Computed values

Crystal	Symmetry	Theory	Tuned short-range exact-exchange admixture [%]	Spread Ω of the Wannier function used in the optimal tuning [Å²]
Ag₂CdSiS₄	#7	an optimally tuned hybrid (PBE-based)	30.3	2.17
spinel zinc indate	#227	an optimally tuned hybrid (PBE-based)	23.2	1.41
disulfur dibromide (S₂Br₂)	#41	an optimally tuned hybrid (PBE-based)	36.9	4.60
SbSiTe₃	#148	an optimally tuned hybrid (PBE-based)	21.6	4.97
AgAlGeTe₄	#82	an optimally tuned hybrid (PBE-based)	29.9	3.20
ordered Mg₀.₅Cd₀.₅SiP₂	#82	an optimally tuned hybrid (PBE-based)	24.4	2.79
BaGaF5	P212121	an optimally tuned hybrid (PBE-based)	42.5	0.62
Ag₂CuVTe₄	#111	an optimally tuned hybrid (PBE-based)	12.4	3.87